{"formula": "Al at the Σ13 (431)[-111] STGB in fcc Cu", "case": "Cu-site substitution, d = 2.4 Å from the GB plane, GB area per solute 0.98 nm²", "xc": "DFT (r2SCAN)", "remark": "this method missed its lab check", "E_seg vs. substitutional solute in bulk Cu (E_seg < 0: segregation favored) [eV]": -0.03}